## GaCu6Y12 in Im-3
r²SCAN results
permittivity at 633 nm (ε1): -2.1
permittivity at 633 nm (ε2): 15

## Zn2PtMgBa in Imm2
r²SCAN results
permittivity at 633 nm (ε1): -12
permittivity at 633 nm (ε2): 11

## Ce3CBi in Pm-3m
r²SCAN results
permittivity at 633 nm (ε1): 4.0
permittivity at 633 nm (ε2): 8.4

## Ga8Cu3Ca3 in Immm
r²SCAN results
permittivity at 633 nm (ε1): -1.2
permittivity at 633 nm (ε2): 24

## 1T-vanadium diselenide
r2SCAN+rVV10 results
permittivity at 633 nm (ε1): 4.0
permittivity at 633 nm (ε2): 16

## Al2Au4ScLa in R-3m
r²SCAN results
permittivity at 633 nm (ε1): -10
permittivity at 633 nm (ε2): 14

## ScFe2Ga in Pmma
r²SCAN results
permittivity at 633 nm (ε1): -1.6
permittivity at 633 nm (ε2): 20

## GaMnCr in I4mm
r²SCAN results
permittivity at 633 nm (ε1): 2.8
permittivity at 633 nm (ε2): 18

## Nb5Ir4Zn in P4/mmm
r²SCAN results
permittivity at 633 nm (ε1): 14
permittivity at 633 nm (ε2): 24

## ZnCuPdY in R3m
r²SCAN results
permittivity at 633 nm (ε1): -6.2
permittivity at 633 nm (ε2): 9.3

## Y4As2PS in P2/m
r²SCAN results
permittivity at 633 nm (ε1): 7.8
permittivity at 633 nm (ε2): 5.0

## AlAgY2 in P4/mmm
r²SCAN results
permittivity at 633 nm (ε1): -3.8
permittivity at 633 nm (ε2): 23

## Mg2Tb in P6_3/mmc
r²SCAN results
permittivity at 633 nm (ε1): -4.1
permittivity at 633 nm (ε2): 10

## Al6Cu6Hf in Immm
r²SCAN results
permittivity at 633 nm (ε1): -2.0
permittivity at 633 nm (ε2): 22

## In2Ca6O in Fm-3m
r²SCAN results
permittivity at 633 nm (ε1): -3.7
permittivity at 633 nm (ε2): 18

## LaScNi2Ge2 in P-3m1
r²SCAN results
permittivity at 633 nm (ε1): 4.0
permittivity at 633 nm (ε2): 13

## ordered Nb3W0.5Mo0.5 in Amm2
r²SCAN results
permittivity at 633 nm (ε1): -3.1
permittivity at 633 nm (ε2): 22

## Co9VNb2 in P4/mmm
r²SCAN results
permittivity at 633 nm (ε1): 4.8
permittivity at 633 nm (ε2): 52

## lanthanum dicarbide in C2/c
r²SCAN results
permittivity at 633 nm (ε1): -4.9
permittivity at 633 nm (ε2): 2.5

## IrNi3Sb8 in P2/m
r²SCAN results
permittivity at 633 nm (ε1): 9.0
permittivity at 633 nm (ε2): 29

## PtMg5 in Pmma
r²SCAN results
permittivity at 633 nm (ε1): -21
permittivity at 633 nm (ε2): 9.5

## Pd2MgCa2 in Immm
r²SCAN results
permittivity at 633 nm (ε1): -7.4
permittivity at 633 nm (ε2): 8.6

## ZnPt6Y in P4/mmm
r²SCAN results
permittivity at 633 nm (ε1): 6.0
permittivity at 633 nm (ε2): 21

## Al2CoMgLa in P4/mmm
r²SCAN results
permittivity at 633 nm (ε1): 11
permittivity at 633 nm (ε2): 19

## ScMgPd in Cmcm
r²SCAN results
permittivity at 633 nm (ε1): -4.2
permittivity at 633 nm (ε2): 11

## Sn6Mg6La in Immm
r²SCAN results
permittivity at 633 nm (ε1): -4.5
permittivity at 633 nm (ε2): 30

## PdAuSn4 in P4/mmm
r²SCAN results
permittivity at 633 nm (ε1): -21
permittivity at 633 nm (ε2): 18

## Ga2ZnTa in I-4m2
r²SCAN results
permittivity at 633 nm (ε1): 10
permittivity at 633 nm (ε2): 18

## Cr2FeIr in Immm
r²SCAN results
permittivity at 633 nm (ε1): 4.5
permittivity at 633 nm (ε2): 31

## AlAu2 in Pnma
r²SCAN results
permittivity at 633 nm (ε1): -10
permittivity at 633 nm (ε2): 26

## ErMo2Al4 in I4/mmm
r²SCAN results
permittivity at 633 nm (ε1): 0.73
permittivity at 633 nm (ε2): 19

## ordered Zr0.5Ti0.5N in I4_1/amd
r²SCAN results
permittivity at 633 nm (ε1): -8.6
permittivity at 633 nm (ε2): 2.2